Calculated properties

TASK predicts that Au2N2C2SO (Pm) has an electron effective mass of 0.92 m_e.

r²SCAN predicts that AuBa2N (R-3m) has an electron effective mass of 0.26 m_e.

mTASK predicts that RbMg4Sb3 (P4/mmm) (+1% uniaxial strain along [001], other dimensions held) has an electron effective mass of 0.41 m_e.

PBEsol gives CdBiAsO5 (P-1) (+3% biaxial strain in the (001) plane) an electron effective mass of 1.15 m_e.

PBEsol+D3(BJ) gives CB4Cl6O (R3m) (+1.5% shear strain between [0001] and [11-20]) (remark: doubtful: the result may have an error that comes from the set-up or the analysis) an electron effective mass of 2.83 m_e.

LDA gives Te2AsPCl2 (Cm) an electron effective mass of 0.28 m_e.

PBEsol+U predicts that Zr2N2O (I4/mmm) (remark: doubtful) has an electron effective mass of 0.31 m_e.

PBEsol gives WZn2MgN4 (I-42m) an electron effective mass of 0.60 m_e.

PBEsol gives MgHg2Zn3Te6 (P3m1) (-3.6% biaxial strain in the (10-10) plane, other dimensions held) an electron effective mass of 0.06 m_e.

r²SCAN predicts that LuLaMgO4 (Aem2) (under 4 GPa) has an electron effective mass of 1.20 m_e.

MN15-L predicts that Mg2Ge2P3As (C2) has an electron effective mass of 0.35 m_e.

TASK predicts that HfS3 (P21/m) (+3% [100] uniaxial strain, lateral dimensions fixed) has an electron effective mass of 0.62 m_e.

PBEsol gives AlCsSe3 (Cc) (remark: doubtful) an electron effective mass of 1.20 m_e.

BEEF-vdW predicts that ZnCs2Si (Cmcm) ((001) plane strained biaxially by -1%) has an electron effective mass of 0.60 m_e.

HSE06+D3 gives AgCN (R3m) (remark: doubtful: it relaxed to a cell whose proportions differ from the given one's by over 8%) an electron effective mass of 0.66 m_e.

r²SCAN predicts that CaWO4 (I41/a) (+3% biaxial strain in the (100) plane, other dimensions held) has an electron effective mass of 2.97 m_e.

r²SCAN predicts that MgGa2HfO6 (R3) has an electron effective mass of 0.38 m_e.

rVV10 gives C18H14N2S4 (P21/c) (-1% biaxial strain in the (100) plane) (remark: doubtful: the result may have an error that comes from the set-up or the analysis) an electron effective mass of 1.97 m_e.

SCAN+rVV10 gives SiN2 (Pa-3) ((001) plane strained biaxially by +2.4%) an electron effective mass of 0.60 m_e.

r²SCAN gives Cd4BeS5 (I-4) ((001) plane strained biaxially by +2.25%) an electron effective mass of 0.19 m_e.

r²SCAN predicts that HgLi2SiSe3Te (Cc) has an electron effective mass of 0.15 m_e.

r²SCAN gives MnMg3O4 (Pmmm) an electron effective mass of 0.36 m_e.

AM05 predicts that KO2I (C2/c) has an electron effective mass of 0.96 m_e.

PBEsol gives Ge3STe2 (Cm) an electron effective mass of 0.18 m_e.